Si(110) surface with each topmost Si atom bonded to one F atom, etch step (*Si)(*SiF)SiF2 + H2O(g) → (*Si)SiF2(OH) + *SiHF (H2O breaking the Si-Si chain bond; once the site has reacted with 1 F2), 1.25 nm² surface cell | r2SCAN+rVV10 | Si-O distance at the transition state (a bond that the reaction forms) 1.75 Å | Si-H distance at the transition state (a bond that the reaction forms) 1.92 Å | O-H distance at the transition state (a bond that the reaction breaks) 1.10 Å | Si-Si distance at the transition state (a bond that the reaction breaks) 3.26 Å | lower bound on the transition state's imaginary frequency 604 cm-1